{"compound": "YLuNb2O8", "space_group": "C2", "method": "DFT-HSE06", "mean bond length at the Y site for 8-fold coordination [Å]": 2.351, "mean bond length at the Lu site for 8-fold coordination [Å]": 2.332}
{"compound": "strontium yttrium fluoride SrY2F8", "space_group": "C2/m", "method": "DFT-r2SCAN", "mean bond length at the Y site for 8-fold coordination [Å]": 2.266}